Calculated properties

Task: estimate the r²SCAN+rVV10 result for a Ga-on-Al substitution (site 1 of 2) in hexagonal TiCoAl (P6_3/mmc) (1 of 12 replaced).
Answer: ΔE_sub 0.08 eV

Task: estimate the r²SCAN result for a (100) slab of Mo2CoB2 (thickness ~11 Å, Rh replacing the outermost Co atoms).
Answer: work function 4.47 eV

Q: What does LDA give for the (11-20) hexagonal Ti4AlSiN2 surface (P-6m2) (7.4 Å thick film) (remark: doubtful: it includes the strain energy of another functional's geometry)?
A: The specific surface energy is 2.57 J/m2.

Q: What does GGA-PBEsol give for a Bi-on-Pb substitution (next to 6 S) in rhombohedral MgPb3S2Se2 (R3m) (1 of 12 replaced)?
A: The ΔE_sub is 0.92 eV.

Q: What does rev-vdW-DF2 give for tetragonal Sc5Si3 (I4/mcm)?
A: The electronic density of states near the Fermi level (within about 0.4 eV) is 1.018 states/eV per atom.

Q: What does HSE give for the (100) surface of Mg3ZnO4 (Imm2) (8.7 Å film)?
A: The specific surface energy is 1.21 J/m2.

Task: estimate the r²SCAN result for the (100) tetragonal HfTa2Ge2 surface (P4/mbm) (6.9 Å thick film).
Answer: work function 4.45 eV

Task: estimate the HSE result for MgZnO2 (Pmc21).
Answer: calculated largest energy gap near the Fermi level 3.383 eV and calculated gap between the highest occupied and lowest unoccupied levels 3.383 eV
When Mg0.5Zn0.5O (alloy) is measured, the band gap is 4.5 eV (film).

Task: estimate the LDA result for a sheet of Nb3TeI7 (P3m1) (2 layers) (remark: doubtful).
Answer: E_vac − E_CBM 4.37 eV

Task: estimate the r²SCAN result for tetragonal La8Ge5Bi (I-4).
Answer: lattice parameter a 9.500 Å and c 9.439 Å

Q: What does r²SCAN+SOC give for a neutral vacancy on the Zr sublattice in tetragonal MgZr2Pd9 (P4/mmm) (cell size N_atoms = 24)?
A: The electronic density of states near the Fermi level (within about 0.4 eV) is 0.744 states/eV per atom.

Task: estimate the GGA-PBEsol result for the (100) surface of CoPt2Cu (I4/mmm) (7.6 Å film).
Answer: electronic density of states near the Fermi level (within about 0.2 eV) 1.396 states/eV per atom, spin polarization near the Fermi level -60.78 % and maximum site-projected spin moment 2.012 μB

Task: estimate the DD-RSH-CAM result for an Ag-on-Cd substitution (site 2 of 2) in monoclinic CdZn2S3 (Cm) (1 of 6 replaced) (remark: doubtful).
Answer: net spin magnetic moment per cell 1 μB

Q: What does LDA give for orthorhombic Cs3TaS2Se2 (Fmm2)?
A: The electron effective mass is 0.91 m₀.

Task: estimate the r²SCAN+SOC result for the (100) surface of Au2AgIn (I-4m2) (10.2 Å film) (remark: doubtful: it includes the strain energy of another functional's geometry).
Answer: specific surface energy 0.96 J/m2

Q: What does GGA-PBEsol give for triclinic Ba3NiRu2Ir3Sb2As4 (P1)?
A: The electronic density of states near the Fermi level (within about 0.4 eV) is 0.585 states/eV per atom and the mixing energy relative to Ba3NiRu2Ir3As6 and Ba3NiRu2Ir3Sb6 in the F222 structure is 12.26 meV/atom.